## InP (F-43m), interstitial H at the P core of the Lomer edge dislocation, Burgers vector 1/2⟨110⟩, line along ⟨110⟩, glide plane (001), core structure: 5/7 ring, one defect per 16.7 Å of line
r²SCAN results
remark: the crystal between the cell's cores is strongly sheared
H nearest-neighbour distance at the dislocation core (q = +1): 1.43 Å
Löwdin charge on H at the dislocation core in charge state +1: 0.00 e
core-centre distance of the minimum-energy site, charge +1: 8.4 Å
ΔV/V (Voronoi) of its most favorable site in the clean core (q = +1): 1.3 %